Within DFT (PBEsol), hexagonal Ta2Nb3CN4 (space group #187) is found to have a single-crystal elastic constant C33 of 826.4 GPa, a single-crystal elastic constant C44 of 210.2 GPa, a Poisson's ratio (Voigt–Reuss–Hill average) of 0.235, an aggregate compressional wave velocity V_P of 7.544 km s⁻¹, a transverse wave speed c_T in a polycrystalline solid of 4.438 km s⁻¹ and a Debye temperature from elastic constants of 663.3 K.